crystal & symmetry & system & method & remark & zero-phonon transition energy for hole capture by the q = -1 defect [eV] & Franck-Condon shift d$_{FC}$ for capture of a hole by a center of charge -1 [eV] & mean phonon energy ħω for hole capture at q = -1 [meV] & ΔE$_b$ (classical, nonradiative hole capture, q = -1) [eV] & free-to-bound emission peak (radiative hole capture, initial q = -1) [eV] & PL band width W(300 K) for hole capture by the -1 state [eV] \\
\hline
monoclinic SrSeO$_3$ & P2$_1$/c & interstitial hydrogen (H$_{\mathrm{i}}$) & r²SCAN+rVV10 with HSE06 band edges & further charges may be stable & 3.29 & 1.29 & 52 & 0.78 & 2.00 & 0.70 \\